Simulation summary

r2SCAN+rVV10 run on amorphous SiO2, one CO2 molecule, at one cell's bottleneck, in a ring of 7 Si and 7 O atoms, centred 2.06 Å from the nearest atom of the undisturbed glass, closest contact C to O 2.55 Å, at the transition state (remark: a learned potential made the glass) finished: guest harm. vib. freq. (highest, glass fixed) = 2400 1/cm, harmonic wavenumber ν̃ of the 2nd highest guest mode in a rigid glass matrix = 1350 1/cm, harmonic vibrational frequency of the guest's 3rd highest mode with the glass atoms frozen = 630 1/cm, ω_harm of the guest (4th highest mode, fixed host) = 630 1/cm, ω_harm of the guest (5th highest mode, fixed host) = 260 1/cm, ω_harm of the guest (6th highest mode, fixed host) = 180 1/cm
r2SCAN+rVV10 run on organosilicate glass (SiCOH) with two methyl groups to three Si (modelled as Si27C18O45H54), one CO2 molecule, at one cell's lowest site, centred 2.6 Å from the nearest atom of the undisturbed glass, closest contact O to H 2.51 Å, at rest (remark: the glass is a bond-switching model) finished: guest harm. vib. freq. (highest, glass fixed) = 2410 1/cm, harmonic wavenumber ν̃ of the 2nd highest guest mode in a rigid glass matrix = 1360 1/cm, harmonic vibrational frequency of the guest's 3rd highest mode with the glass atoms frozen = 640 1/cm, ω_harm of the guest (4th highest mode, fixed host) = 630 1/cm, ω_harm of the guest (5th highest mode, fixed host) = 120 1/cm, ω_harm of the guest (6th highest mode, fixed host) = 110 1/cm